Computed values

With PBEsol on r²SCAN geometries, we obtain for an interstitial Pb atom in OSG (SiCOH) with two methyl groups per three Si atoms (+1 charge state, average over supercells) (remark: not checked against measurements; the glass is a bond-switching model) an Em for migration 10 Å away from the lowest-energy site of 0.82 eV.